Simulation summary

## orthorhombic CuNi [Cmmm]
LDA results
remark: doubtful: it includes the strain energy of another functional's geometry
energy relative to the CuPt type structure: 57.25 meV/atom